DFT results

With LAK on r2SCAN geometries, we obtain for an In atom (neighbours O at 2.03, 2.08, 2.09, 2.17 and 2.36 Å; nearest metal Zn at 3.03 Å; 2.63 Å from the defect) at interstitial H (charge +1; as a hydroxyl; nearest metals Ga at 2.3 Å, Zn at 2.5 Å, In at 2.6 Å, Ga at 2.8 Å and Zn at 3.4 Å) in low-density a-InGaZnO4 (ρ = 5.24 g/cm³) (remark: such values missed their lab check, which had only other elements; a learned potential made the glass; includes a lasting rearrangement of the glass) a ¹¹⁵In quadrupolar coupling constant C_Q of 238 MHz and an EFG asymmetry parameter η of 0.52.